Simulation summary

PBEsol predicts that a single Ru adatom at an A step (with a square microfacet) of Hf(0001) has a distance to the nearest Hf atom at the step's foot of 2.53 Å and an absolute Hirshfeld spin moment at the foot of the step of 0.00 μB.